DFT results

Compound & Symmetry & System & Theory & Remark & Result \\
\hline
adlayer of acac on Ni/Si-terminated NiSi(010) (axes b < a < c) & - & 1.73 nm² cell, acac: acetylacetonate & r2SCAN+rVV10//rev-vdW-DF2 & not checked against measurements; a forced packing, past saturation & mean formation energy per adsorbate (4.0 per nm², against CH4(g), H2O(g) and H2(g)) 4.43 eV; mean formation energy per adsorbate (4.6 per nm², against CH4(g), H2O(g) and H2(g)) 4.88 eV \\
crystalline NiCl$_2$ & R-3m & etch reaction NiCl2(s) + 2 H2(g) → NiH2(g) + 2 HCl(g) & HSE06-D3(BJ)//r2SCAN+rVV10 & only r2SCAN+rVV10 has a lab check's verdict; another spin state is close in energy & overall reaction energy per atom removed 5.43 eV \\
Ru(CH$_2$CHCHCH$_2$)(CO)(ads) → Ru(CH$_2$CHCHCH$_2$)(ads) + CO(ads) on Ru(0001) & - & - & rev-vdW-DF2 & - & Ru-C distance in the transition state (breaking bond) 2.58 Å; magnitude of the transition state's imaginary frequency (rigid slab) 72 cm-1; net Bader charge on the adsorbate in the transition state -0.18 e; zero-point correction to the forward barrier 0.07 eV \\
gas-phase dissociation SiMe2(OSiMe3) → SiMe(OSiMe3) + CH3 & - & - & r2SCAN-D4//ωB97X-D3(BJ) & not checked against measurements & bond dissociation energy at 0 K 2.42 eV \\
gas-phase dissociation Si(NEt2)(OMe)2 → Si(NEt2)(OMe) + OCH3 & - & - & ωB97M-V//ωB97X-D3(BJ) & not checked against measurements & bond dissociation energy at 0 K 2.58 eV \\
Cl atom loss from gaseous SiHCl to form SiH & - & - & B2GP-PLYP-D3(BJ)//ωB97X-D3(BJ) & not checked against measurements & bond dissociation energy at 0 K 4.35 eV \\
c-Si & - & Al–Cr defect pair (Al$_{\mathrm{Si}}$–Cr$_{\mathrm{i}}$), charge 0, spin 5/2, about C3v symmetry, nucleus: Si with 4 Si at 2.35 to 2.36 Å, 4.5 Å from the atom with the most spin, mean of 6 alike & DD-PBE0 on HSE06 geometries & the isotropic part lacks core polarization & isotropic ²⁹Si hyperfine coupling a -3.20 MHz; axial ²⁹Si hyperfine coupling b (A∥ = a + 2b) -0.20 MHz \\
gas-phase reaction HfCpCl3 + cyclo[OSiH2OSiH2OSiH2] → Hf(OSiH2OSiH2OSiH2(cyclo[CHCHCHCHCH]))Cl3 & - & second reactant: a molecular model of a siloxane ring of three Si; surface modeled: silica & PBE0-D3(BJ)//ωB97X-D3(BJ) & not checked against measurements; the new group bends back onto the metal, which a surface may not allow & reaction enthalpy at 298 K 49.3 kJ/mol \\
amorphous SiO2 with 4.1 OH per nm² & - & etch step (*O)SiF3 + HF(g) + HF(g) → *OH + HF(g) + SiF4(g) (HF breaking the last Si-O back bond, with a second HF as the proton's relay; once the site has reacted with 2 HF), at a site where one Si atom starts bonded to F at 1.56, F at 1.57, F at 1.57, O at 1.60 Å, 1.45 nm² cell & ωB97M-V//r2SCAN+rVV10 with a CCSD(T) cluster correction & r2SCAN+rVV10 missed its lab check on barriers; a higher saddle may lie on the way; one patch of a glass that a learned potential made; one site of one small amorphous model; the surface is metastable, as it has a lower form & activation barrier (from the adsorbed state) 1.12 eV; transition-state energy (relative to the separated reactants) 0.25 eV; reverse barrier (from the adsorbed products) 0.97 eV \\
Al(CH$_3$)F$_2$* dissociation to Al(CH$_3$)F* + F* at the (111) surface of rhodium & - & - & rev-vdW-DF2 & the saddle has no imaginary mode on a rigid slab & Al-F distance in the transition state (breaking bond) 2.87 Å; net Bader charge on the adsorbate in the transition state 0.06 e; zero-point correction to the forward barrier -0.04 eV \\
amorphous phase of In-Ga-Zn-O with 3:1:1 cation stoichiometry & - & In atom (bonded to 5 O; 3.93 Å from the defect) at an O vacancy (charge +2; the missing O was bonded to 2 In and 1 Ga; nearest metals Ga at 1.9 Å, In at 2.2 Å, In at 2.2 Å, In at 3.4 Å and In at 3.8 Å) & LAK on r2SCAN geometries & such values missed their lab check, which had only other elements; a learned potential made the glass; includes a lasting rearrangement of the glass & quadrupole coupling C_Q of ¹¹⁵In -258 MHz \\
NO adsorbate on the silicon-terminated (111) face of CoSi$_2$ already covered by 16.1 additional silicon atoms per square nanometer & - & lateral cell area: 1.12 nm² & rev-vdW-DF2 & - & net Bader charge on the adsorbate -2.30 e; work function change on adsorption 0.04 eV; highest harmonic wavenumber of the adsorbate 806 cm-1 \\
amorphous Al$_2$O$_3$ surface with an OH density of 7.2 nm⁻² & - & reaction Hf(NEtMe)4 → HfC12H32N4(H)* (in which the surface's O-H bond parts, with what it took from the surface in brackets; Hf(NEtMe)4 = tetrakis(ethylmethylamido)hafnium), 2.22 nm² supercell, gas pressure 10 Pa & transition-state theory on r2SCAN+rVV10 & this method missed its lab check on sticking probabilities; includes a surface proton's move; no saddle was found; one patch of a glass that a learned potential made; the product can fall back, so it assumes a further step that takes 1 s; the slab has a lower form & log10 of the net rate per site in s⁻¹, ignoring competing reactions (150 °C) 4.1; log10 of the net rate per site in s⁻¹, ignoring competing reactions (250 °C) 3.9; log10 of the net rate per site in s⁻¹, ignoring competing reactions (350 °C) 0.8; log10 of the net rate per site in s⁻¹, ignoring competing reactions (450 °C) -1.7 \\
gaseous WOI2 & - & name: diiodooxotungsten & CCSD(T)//ωB97X-D3(BJ) & not checked against measurements & vertical ionization energy 8.13 eV; adiabatic ionization energy 8.14 eV; adiabatic electron affinity 2.16 eV \\
zinc-blende Si$_{0.5}$Ge$_{0.5}$ & F$\bar{4}$3m & H–O defect pair (H$_{\mathrm{i}}$–O$_{\mathrm{i}}$), an ordered alloy, charge 0, spin 1/2, about Cs symmetry, nucleus: O with 1 Si at 1.63 Å and 1 Ge at 1.85 Å, part of the defect, 2.6 Å from the atom with the most spin & r2SCAN on HSE06 geometries & this charge is never the stable one; the sign means little, as η is near 1 & quadrupole coupling eQVzz/h of ¹⁷O -4.80 MHz \\
F_O defect in a-In-Ga-Zn-O with a cation ratio of In:Ga:Zn = 2:2:1 & - & O site originally coordinated by Ga (1.86 Å) and two In (2.09 and 2.23 Å) & HSE06 (relaxed in HSE06) & a learned potential made the glass; not checked against measurements; one site in one model & transition level below conduction band (+1/-1) -0.65 eV \\